Computed values

- reaction Zr(CH3C(CH2)CH3)Cp2Cl* → ZrCp2Cl* + CH3C(CH2)CH3* on Al-terminated D023-ZrAl3(110): rev-vdW-DF2 (remark: this method missed its lab check; no saddle was found on the path) energy barrier of the proposed pathway from the adsorbed reactant 0.18 eV
- SiClI* dissociation to SiCl* and I* on C54-phase TiSi₂(131) with mixed Si/Ti termination (indexed with a < b < c): optB88-vdW//rev-vdW-DF2 (remark: the same calculation in rev-vdW-DF2 missed its lab check; no saddle was found on the path; further bonds break past the saddle) energy barrier of the proposed pathway from the adsorbed reactant 0.00 eV
- surface step BH₂OC(CF₃)(CHC(CF₃)(O))* → BHOC(CF₃)(CHC(CF₃)(O))* + H* on the Ir(111) surface: rev-vdW-DF2 (remark: this method missed its lab check; a bond is so stretched that an adsorbate may be little more than its pieces; a lower, chelated state may have been missed; the path may not begin at the reactant's pose; no saddle was found on the path) energy barrier of the proposed pathway from the adsorbed reactant 0.00 eV
- reaction Rh(acac)(cod)* → Rh(cod)* + acac* on Rh(211) precovered with 5.6 Al per nm², 1.78 nm² cell, acac: acetylacetonate, cod: 1,5-cyclooctadiene: optB88-vdW//rev-vdW-DF2 (remark: the same calculation in rev-vdW-DF2 missed its lab check on clean surfaces' barriers; it may split as it lands; no saddle was found on the path) energy barrier of the proposed pathway from the adsorbed reactant 0.01 eV